We ran r2SCAN, from the Fermi surface on Pt5Ge (space group No. 12) and found that its mean plasma frequency is 3.06 eV.
When Na3Sr3Cd (space group No. 44) is calculated with r2SCAN, from the Fermi surface, the mean plasma frequency is 3.57 eV.
When LaTe3 (space group Cmcm) is calculated with r2SCAN, from the Fermi surface, the mean plasma frequency is 5.69 eV.
When Bi2InTe4 (space group No. 166) is calculated with r2SCAN+rVV10, from the Fermi surface, the mean plasma frequency is 2.55 eV.
When chalcopyrite TlCuSe2 is calculated with r2SCAN+rVV10, from the Fermi surface, the mean plasma frequency is 0.27 eV.
We ran r2SCAN+rVV10, from the Fermi surface on KBa2Bi2O7 (space group I4mm) and found that its mean plasma frequency is 2.60 eV.
When Ti2Ge (space group No. 194) is calculated with r2SCAN, from the Fermi surface, the mean plasma frequency is 0.65 eV.
We ran r2SCAN, from the Fermi surface on Ir2InB2 (space group No. 139) and found that its mean plasma frequency is 3.19 eV.
We ran r2SCAN, from the Fermi surface on Hf3SiC2 (space group No. 194) and found that its mean plasma frequency is 4.95 eV.
When BaHg2Bi (space group No. 62) is calculated with r2SCAN, from the Fermi surface, the mean plasma frequency is 2.70 eV.
We ran r2SCAN, from the Fermi surface on MoAlSi (space group No. 107) and found that its mean plasma frequency is 3.45 eV.
We ran r2SCAN, from the Fermi surface on LaPd2Si2 (space group No. 15) and found that its mean plasma frequency is 3.63 eV.
When BiThTe (space group No. 129) is calculated with r2SCAN+rVV10, from the Fermi surface, the mean plasma frequency is 4.32 eV.
We ran r2SCAN, from the Fermi surface on Re2N (space group No. 194) and found that its mean plasma frequency is 5.42 eV.
When ScHf4TaGe4 (space group Pm) is calculated with r2SCAN, from the Fermi surface, the mean plasma frequency is 3.34 eV.
When LaLuPt (space group No. 129) is calculated with r2SCAN+D4, from the Fermi surface, the mean plasma frequency is 4.15 eV.